Simulation summary

LuAlTa₂O₈ [Imm2, No. 44]; HSE06 hybrid DFT; V/N 11.5 Å^3/atom
Ga₆BAs₇ [R3m, No. 160]; r2SCAN meta-GGA; V/N 21.5 Å^3/atom
BaSrSnGe [Amm2, No. 38]; DFT (PBEsol); electrical resistivity at 300 K 50.8 uOhm cm
Mg₂CdZnSe₄ [Amm2, No. 38]; HSE06 hybrid DFT; calculated minimum direct energy gap 2.551 eV